Computed values

TlVCl3 [P63/mmc] | r²SCAN+U+rVV10 | largest site-resolved magnetic moment: 2.42 Bohr magnetons | spontaneous magnetization: 0.00 T | energy by which FM order is favored over the best competing order: -128 meV per magnetic atom